First-principles data

[r²SCAN] cristobalite-type BPO4 [I-4], -0.5% uniaxial strain along [100] (remark: doubtful): shortest bond length from P to its first coordination sphere = 1.527 Å, longest P–neighbour distance in the first coordination sphere = 1.527 Å
[GGA-PBEsol] B5NP4 [Cm, #8]: shortest bond length from P to its first coordination sphere = 1.914 Å, longest P–neighbour distance in the first coordination sphere = 2.001 Å
[GGA-PBE] Nb4AsP3 [Cm]: shortest bond length from P to its first coordination sphere = 2.538 Å, longest P–neighbour distance in the first coordination sphere = 2.575 Å
[GGA-PBE] Sr2CP2Cl2 [C2/m, #12]: shortest bond length from P to its first coordination sphere = 1.645 Å, longest P–neighbour distance in the first coordination sphere = 1.645 Å
[GGA-PBE] Nb3AsP2 [Cm, #8]: shortest bond length from P to its first coordination sphere = 2.520 Å, longest P–neighbour distance in the first coordination sphere = 2.568 Å
[PBE+D3(BJ)] P2Se3 [P21/c]: shortest bond length from P to its first coordination sphere = 2.294 Å, longest P–neighbour distance in the first coordination sphere = 2.347 Å
[GGA-PBE] InGa2AlP4 [Cm, #8]: shortest bond length from P to its first coordination sphere = 2.360 Å, longest P–neighbour distance in the first coordination sphere = 2.563 Å
[GGA-PBEsol] Ta2Nb2AsP3 [C2, #5]: shortest bond length from P to its first coordination sphere = 2.506 Å, longest P–neighbour distance in the first coordination sphere = 2.552 Å
[r²SCAN] KInP2S7 [C2]: shortest bond length from P to its first coordination sphere = 2.005 Å, longest P–neighbour distance in the first coordination sphere = 2.150 Å
[r²SCAN] InGaAlP3 [Cm, #8]: shortest bond length from P to its first coordination sphere = 2.360 Å, longest P–neighbour distance in the first coordination sphere = 2.556 Å
[DFT-LDA] In5GaP6 [Pm, #6]: shortest bond length from P to its first coordination sphere = 2.350 Å, longest P–neighbour distance in the first coordination sphere = 2.559 Å
[GGA-PBE] InGa7PAs7 [Cm, #8]: shortest bond length from P to its first coordination sphere = 2.416 Å, longest P–neighbour distance in the first coordination sphere = 2.450 Å